Calculated properties

* Y2NiZn (Fm-3m), (110) surface, 4.8 Å film: LDA DOS within ~0.2 eV of E_F 1.163 states/eV per atom
* MnMg5S6 (C2/m, No. 12), neutral magnesium vacancy (VMg) (site 2 of 3), 36-atom supercell, referenced to the pure elements: r2SCAN+rVV10 defect formation energy 4.2 eV